{"compound": "InGaZnO4 (amorphous, low density, 5.24 g/cm³)", "system": "H atom (neighbours Ga at 1.59 Å (which has 3 O), Zn at 1.98 Å (3 O); nearest O at 2.82 and 2.84 Å) at an O vacancy holding one H (charge +1; as H on metal; the missing O was bonded to 2 Ga and 1 Zn; nearest metals Ga at 1.8 Å, Zn at 2.0 Å, Ga at 2.7 Å, Zn at 3.1 Å and Zn at 3.6 Å)", "method": "HSE06 on r2SCAN geometries", "remark": "such values missed their lab check, which had only other elements; a learned potential made the glass", "C_Q(²H) [MHz]": 0.072, "electric field gradient asymmetry parameter": 0.19}